| formula | space group | method | result |
|---|---|---|---|
| Ba2 Li1 N4 Re1 | P2<sub>1</sub>/m | derived from HSE06, and from the study of doping limits (r2SCAN, against HSE06's band edges) | span between the two doping limits 2.73 eV |
| I4 Mg1 Rb2 | I4/mmm | r2SCAN+rVV10 | bulk modulus 16 GPa |